{"compound": "cristobalite-type BO4P", "method": "r2SCAN+rVV10", "ε(0)": 4.8}
{"compound": "O5Y2Zr", "space_group": "Pnma", "method": "HSE06", "calculated smallest direct gap [eV]": 4.70}
{"compound": "CrO4V-III", "system": "temperature: 300", "method": "Boltzmann equation in r2SCAN+U", "remark": "without scattering by spins", "directionally averaged κL at 300 K (BTE, r2SCAN+U) [W m-1 K-1]": 28.32, "smallest eigenvalue of the κ_lat tensor (r2SCAN+U, T = 300 K) [W m-1 K-1]": 26.5, "lattice thermal conductivity anisotropy κ_max/κ_min at 300 K (r2SCAN+U, BTE)": 1.11}
{"compound": "LiP", "space_group": "P21/c", "method": "r2SCAN", "formation enthalpy [eV/atom]": -0.61}